Calculated properties

unsupported (-111) nanosheet comprising 6 cationic layers of m-HfO2 (P21/c), bare, doped with 2 N for O and 1 O vacancy per 44 Å² cell, dopants in the second cation layer | r²SCAN+rVV10 (remark: this method missed its lab check) | segregation energy from the film's middle (negative if favorable): -0.164 eV per N